Calculated properties

r2SCAN meta-GGA run on KV₂Br₆ in P3̄1m, #162, antiferromagnetic order between adjacent (112̄0) planes finished: magnetic moment = 0.00 μB/atom
PBE+U run on Ni₂Mn₃GaO₈ in P2/c, #13 finished: magnetic moment = 0.57 μB/atom
HSE06 hybrid DFT run on CrPtF₆ in P3̄1c, #163 finished: magnetic moment = 0.25 μB/atom
r2SCAN meta-GGA run on SrFe₂Se₄ in I4/m, #87, under biaxial strain of +1.6% in the (001) plane finished: magnetic moment = 0.86 μB/atom
HSE06 hybrid DFT run on LiGaMn₂O₆ in R3, #146, FM finished: magnetic moment = 0.60 μB/atom
LDA (VWN) run on CoAu2In2 in P-3m1 finished: magnetic moment = 0.33 μB/atom
DFT-LDA run on ScCo₂ in Fd3̄m, #227 finished: magnetic moment = 0.00 μB/atom
DFT (PBEsol) run on Co₃Pt in I4/mmm, #139, -3% axial strain in the [001] direction finished: magnetic moment = 1.37 μB/atom
LAK run on RuPd₃Co₂Si₃ in Amm2, #38 finished: magnetic moment = 0.41 μB/atom
r2SCAN meta-GGA run on PuB₂C in R3̄m, #166, under biaxial strain of +4.5% in the (101̄0) plane finished: magnetic moment = 1.20 μB/atom
HLE17 run on DyAgCu₄ in F4̄3m, #216, constrained to the UAgCu₄ lattice finished: magnetic moment = 0.78 μB/atom [experimental value: unstrained DyAgCu4 (AuBe5 type, F-43m): saturation moment per atom 1.47 μB (polycrystal, 4.2 K, extrapolated to infinite field, Faraday magnetization)]
HSE06 hybrid DFT run on LuMn6Se8 in Fm-3m, +2% uniaxial strain along [111] (remark: not the ground state) finished: magnetic moment = 1.93 μB/atom
r2SCAN meta-GGA run on WCrSi₃C₅ in P3m1, #156 finished: magnetic moment = 0.18 μB/atom
HISS run on Rh₄NiCu₅ in P3m1, #156, under biaxial strain of +0.5% in the (0001) plane finished: magnetic moment = 0.49 μB/atom
r2SCAN meta-GGA run on HfTaMoS₆ in R3, #146 finished: magnetic moment = 0.33 μB/atom
PBEsol+SOC run on HgMnSeTe in P3m1, #156 finished: magnetic moment = 1.24 μB/atom